First-principles data

fluorinated monoclinic HfO2(-111) surface (18.3 F/nm²), surface F atom (bonded to Hf; 0.5 Å below the adsorbate-free surface's top heavy atom; one of 2 alike) beside intact adsorbed CoCp(CO)2, adsorbate coverage of 0.76 per nm² by r²SCAN ΔSCF on r²SCAN+rVV10 geometries (remark: its lab check passed, but had no case like this; the surface is metastable, as it has a lower form; a bond of the surface opens; less sure, as electrons probably drifted into a level that the hole pulls down) -> core-level F 1s binding energy (from the vacuum level of the adsorbate-free surface, calibrated to one measured line) 691.15 eV